DFT results

DFT-LDA gives trigonal Sr$_{3}$SeTe$_{2}$ [P$\bar{3}$m1] a formation energy of -1.87 eV/atom.
GGA-PBEsol gives CaZn3SeTe3 [R3m] (-1.6% biaxial strain in the (0001) plane) a computed smallest direct gap of 1.312 eV.
r2SCAN meta-GGA gives BaCaO2 [P63/mmc] a volume of 16.9 Å³/atom.
vdW-DF2 predicts that rhombohedral NaSr$_{2}$TlCl$_{6}$ [R3] has a formation energy of -2.36 eV/atom.